Calculated properties

MnHgS2 (space group C2/m) was studied in HSE06, where its computed minimum direct band gap equals 1.67 eV.
MnHoPS (space group P3m1) was studied in r2SCAN+rVV10 (remark: 4f levels left out), where its computed minimum direct band gap equals 0.89 eV.